DFT results

[vdW-DF2] Ru(0001) with adsorbed HfCl4 and no other surface species or termination layer, associative (non-dissociative) adsorption at 0.99 nm⁻²: length of the shortest adsorbate-to-surface Hf-Ru bond = 2.64 Å